Simulation summary

[r2SCAN+rVV10] CsCuS₆ (P-1): valence-band separation E_v1 − E_v2 = 0.20 eV
[r2SCAN+rVV10] K3Ac2NpS6 (C2/m): b-axis electron effective mass = 0.59 m_e, conduction-band effective mass 7° off the bc-plane normal = 0.63 m_e, m_e* (7° from [001]) = 0.73 m_e